crystal, symmetry, method, calculated band gap [eV]
ordered Ta0.5Nb0.5SiP, "P4mm, no. 99", HSE, 0.00
MoS6Zr2, "C2/m, no. 12", HSE, 0.00